NaBi2TaO6 in No. 146, W substituting for Ta, 1 in 4; r2SCAN+D3(BJ); total spin moment per cell: 1 Bohr magnetons